Computed values

At the HSEsol level, a 2D slab of epsilon-MoO$_3$ (1L) shows an electron affinity χ of 6.48 eV. In the lab, MoO3 (Pnma) shows an electron affinity of 6.4 eV.
At the DFT (PBEsol) level, the AsCd$_2$Cl(11$\bar{2}$0) surface (space group R3m, no. 160) (slab thickness = 6.6 Å) shows an electron affinity χ of 4.06 eV.
At the DFT-LDA level, a 2D slab of GeSb$_2$SeTe$_3$ (remark: doubtful) shows an electron affinity χ of 4.41 eV.
At the PBEsol+D3(BJ) level, a 2D slab of 4H-S$_2$Sn (number of layers: 4) (remark: doubtful) shows an electron affinity χ of 5.47 eV. Experiment gives S2Sn (P-3m1) an electron affinity of 4.16 eV (single crystal, 300 K, slight surface contamination, possible band bending, XPS and IPES).
According to HSEsol, the (010) surface of Al3InP2Sb2 (space group Cm) (4.2 Å film) has an electron affinity χ of 3.53 eV.
At the DFT (PBE) level, the (11-20) surface of SiC (space group P-6m2) (6.2 Å film) shows an electron affinity χ of 4.36 eV. Experiment gives SiC (6H, P63mc) an electron affinity of 3.7 eV (300 K).
At the r2SCAN meta-GGA level, the (110) surface of AlN (space group F-43m) (9.3 Å film) shows an electron affinity χ of 2.76 eV. As measured, AlN (phase not stated) has an electron affinity of 1.9 eV (clean surface, approximate).
At the DFT-LDA level, a 2D slab of SbScSeTe$_2$ (space group R3m, no. 160) (1L) (remark: doubtful) shows an electron affinity χ of 5.12 eV.